Simulation summary

We ran BEEF-vdW on a Na atom occupying a Fe lattice site in FeCo$_2$Ga (Fm-3m) (site fraction 1/8) (remark: doubtful: the average over energy may be far from the value at the Fermi level itself, and can even change the other way) and found that its density of states within about 0.4 eV of the Fermi level is 0.488 states/eV per atom and its spin polarisation near the Fermi level is -0.76 %.

When a Hg atom occupying a Ga lattice site (4-fold site) in Sr$_2$Ni$_4$Ga$_3$Sn (C222) (site fraction 1/9) is calculated with hybrid DFT (HSE06), the density of states within about 0.4 eV of the Fermi level is 0.419 states/eV per atom.

When an Au atom occupying a Zn lattice site in Sc$_3$ZnAl$_3$Si$_2$ (P-62m) (25% Au substitution) is calculated with DFT (r2SCAN), the density of states within about 0.4 eV of the Fermi level is 0.465 states/eV per atom.

When an As atom occupying an Ir lattice site in IrO$_2$ (Pa-3) (site fraction 1/16) is calculated with OFR2, the density of states within about 0.4 eV of the Fermi level is 0.558 states/eV per atom.

We ran DFT-LDA on neutral antisite Zr on the Ta sublattice (site 1 of 3) in ZrTaC$_2$ (P3m1) (36 atoms/cell) and found that its density of states within about 0.4 eV of the Fermi level is 0.269 states/eV per atom.

When TaWB (P4/mbm) is calculated with hybrid DFT (HSE06), the density of states within about 0.4 eV of the Fermi level is 0.310 states/eV per atom.

We ran DFT (PBEsol) on a Mn atom occupying a Pt lattice site in PtAuAgZn (P4mm) (site fraction 1/8) and found that its density of states within about 0.4 eV of the Fermi level is 0.315 states/eV per atom, its spin polarisation near the Fermi level is -9.36 %, its net spin moment of the cell is 4.082 μB and its largest spin moment on one atom is 3.829 μB.

When Cu substituting for Mg in BaCaMg (I4mm) (1 in 9) is calculated with BEEF-vdW, the density of states within about 0.4 eV of the Fermi level is 1.101 states/eV per atom.

We ran optB88-vdW on Ba$_2$Zn$_7$Al (P-4m2) and found that its density of states within about 0.4 eV of the Fermi level is 0.615 states/eV per atom.

When In substituting for V in V4PS8 (F-43m) (1 in 8) is calculated with DFT (PBEsol), the density of states within about 0.4 eV of the Fermi level is 0.549 states/eV per atom, the spin polarisation near the Fermi level is -0.30 % and the largest spin moment on one atom is 0.338 μB.

When an Ag atom occupying a Zn lattice site (site 2 of 5) in Ca$_2$NiZn$_7$ (C222) (site fraction 1/21) is calculated with HISS (remark: doubtful), the density of states within about 0.4 eV of the Fermi level is 0.341 states/eV per atom.

We ran HISS on a neutral missing Pt atom in FeIr$_6$Pt (P4/mmm) (32 atoms/cell) and found that its density of states within about 0.4 eV of the Fermi level is 0.651 states/eV per atom and its largest spin moment on one atom is 3.783 μB.

When AgAl5 (P3m1) is calculated with hybrid DFT (HSE06), the density of states within about 0.4 eV of the Fermi level is 0.317 states/eV per atom.

We ran DFT (PBEsol) on a sheet of TiMn2S6 and found that its density of states within about 0.4 eV of the Fermi level is 0.348 states/eV per atom, its spin polarisation near the Fermi level is -32.06 % and its largest spin moment on one atom is 2.539 μB.

When As substituting for Sn (site 4 of 6) in AuCuInSn3 (P3m1) (1 in 18) is calculated with DFT-LDA, the density of states within about 0.4 eV of the Fermi level is 0.400 states/eV per atom.

When a neutral Zn-on-Au antisite (site 1 of 3) in Sr2Au4Zn3Ga (P-4m2) (30-atom cell) is calculated with hybrid DFT (HSE06), the density of states within about 0.4 eV of the Fermi level is 0.360 states/eV per atom.

When Si$_6$GeSn$_5$ (Cm) is calculated with DFT (r2SCAN), the density of states within about 0.4 eV of the Fermi level is 0.091 states/eV per atom.

We ran vdW-DF2 on Br substituting for S in WSTe (F-43m) (1 in 16) (remark: doubtful: the cells may differ in a second way, such as a distortion that only some of them made, so their differences needn't come from the stated change) and found that its density of states within about 0.4 eV of the Fermi level is 0.655 states/eV per atom.

When HfCuAl5 (P4/mmm) is calculated with DFT (PBEsol), the density of states within about 0.4 eV of the Fermi level is 0.430 states/eV per atom.

When a Ga atom occupying a Ta lattice site in TaPd (P4/nmm) (site fraction 1/16) is calculated with hybrid DFT (HSE06), the density of states within about 0.4 eV of the Fermi level is 0.358 states/eV per atom.

When Ca$_2$Cu$_3$NiAs$_4$ (P-4m2) is calculated with hybrid DFT (HSE06), the density of states within about 0.4 eV of the Fermi level is 0.293 states/eV per atom.

When Ni$_2$CuS$_6$ (C2/m) is calculated with r2SCAN+D3(BJ), the density of states within about 0.4 eV of the Fermi level is 0.539 states/eV per atom.

When As substituting for Si in Pd2Si (Fm-3m) (1 in 8) is calculated with MGGAC, the density of states within about 0.4 eV of the Fermi level is 0.484 states/eV per atom.

We ran r2SCAN+SOC on an Ag atom occupying an Au lattice site (12-fold site) in MgAu$_5$Bi (P4/mmm) (site fraction 1/20) and found that its density of states within about 0.4 eV of the Fermi level is 0.337 states/eV per atom.

We ran DFT (PBEsol) on Zr$_4$C$_2$SiSn (P-6m2) and found that its density of states within about 0.4 eV of the Fermi level is 0.355 states/eV per atom.

When TlSe-type InGaSe$_2$ is calculated with hybrid DFT (HSE06), the density of states within about 0.4 eV of the Fermi level is 0.103 states/eV per atom.

When Ni9Al3C (P4/mmm) is calculated with OFR2, the density of states within about 0.4 eV of the Fermi level is 0.609 states/eV per atom.

When Sr$_2$AgAu$_5$Ga$_8$ (I4mm) is calculated with DFT (PBEsol), the density of states within about 0.4 eV of the Fermi level is 0.363 states/eV per atom and the energy of mixing from SrAg3Ga4 and SrAu3Ga4 in the P4/mmm structure is -1.796 meV/atom.

We ran hybrid DFT (HSE06) on Zn at a substitutional site in fcc Fe (site fraction 1/27) and found that its density of states within about 0.4 eV of the Fermi level is 0.547 states/eV per atom, its spin polarisation near the Fermi level is -54.84 %, its net spin moment of the cell is 76.95 μB and its largest spin moment on one atom is 3.114 μB.

We ran HISS on a neutral Sn-on-Ni antisite in Y5Ni2Sn (Fmmm) (32-atom cell) and found that its density of states within about 0.4 eV of the Fermi level is 0.717 states/eV per atom.

We ran N12 on Pd5Bi2 (P-1) and found that its density of states within about 0.4 eV of the Fermi level is 0.495 states/eV per atom.

We ran DFT (PBEsol) on Bi substituting for Te in CdZn2STe2 (C222) (12.5% Bi) and found that its density of states within about 0.4 eV of the Fermi level is 0.150 states/eV per atom.